DFT results

| compound | symmetry | case | theory | remark | result | measured |
|---|---|---|---|---|---|---|
| hafnium cobalt antimonide (Hf6CoSb2) | P-62m, no. 189 | - | r2SCAN | - | density ρ 12.42 g/cm3; energy relative to competing phases -48 meV atom⁻¹; E_coh per atom 5.84 eV atom⁻¹; Fermi-level density of states 0.54 per eV per atom | - |
| tetragonal ZrAl3(001) on a cubic In2O3(110) substrate | - | - | r2SCAN+rVV10 | - | minimum distance across the interface d_min 1.85 angstrom; dipole-induced potential shift at the interface 0.337 eV | - |
| hexagonal BN(0001)/rhombohedral MgAl2Se4(0001) stack | - | - | r2SCAN+rVV10 with HSE06 band edges | - | E_v(BN) - E_v(MgAl2Se4) -1.55 eV; E_c(BN) - E_c(MgAl2Se4) 2.01 eV | - |
| Ir(001) on ZnO(11−20) (wurtzite structure) | - | - | r2SCAN+rVV10 with HSE06 band edges | - | electron Schottky barrier 0.535 eV | Ir on ZnO: Schottky barrier for electrons = 0.64 eV ((000-1) face, low-defect crystal, remote oxygen plasma, air-exposed, ideality factor 1.36, I-V) |
| cubic CdF2(111)/cubic SrN2O6(111) stack, lattice match 2 | - | - | r2SCAN+rVV10 with HSE06 band edges | - | E_v(CdF2) - E_v(SrN2O6) 0.135 eV; E_c(CdF2) - E_c(SrN2O6) -0.422 eV | - |
| Li3Ga3Te2S4 | I-42d, no. 122 | - | DD-r2SCANH with spin-orbit coupling | - | E_g^dir − E_g (DD-r2SCANH) 0.00 eV | - |
| amorphous Ti0.5Y0.5O1.07N0.46/4H-SiC interface | - | - | dielectric-dependent PBE0 | a learned potential made the glass | calculated band gap of the dielectric 4.01 eV | - |
| fluorite CaF2(111)/hexagonal WS2(0001) stack | - | - | r2SCAN+rVV10 with HSE06 band edges | - | E_v(CaF2) - E_v(WS2) -4.46 eV; E_c(CaF2) - E_c(WS2) 3.53 eV | - |
| 1L-PtSSe/1L-MoTeSe | - | - | r2SCAN+rVV10 with HSE06 band edges | this method failed a lab check: barrier for holes | E_v(MoTeSe) - E_v(PtSSe) 0.264 eV | - |
| orthorhombic Ni2Ge(101)/tetragonal SnO2(110) | - | - | r2SCAN+rVV10 with HSE06 band edges | this method failed a lab check: a barrier's change between two metals on one substrate | electron Schottky barrier -0.0417 eV; hole Schottky barrier 2.89 eV | - |
| PtTi/amorphous HfO2 gate stack | - | - | r2SCAN with HSE06 band edges | a learned potential made the glass; doubtful | hole Schottky barrier 4.09 eV | - |
| palladium indium telluride (Pd5InTe2) | I4/mmm, no. 139 | partner: SrTiO3(001) | r2SCAN+rVV10 | - | adhesion energy per unit area on SrTiO3(001) at the r²SCAN+rVV10 level 0.48 J/m2 | - |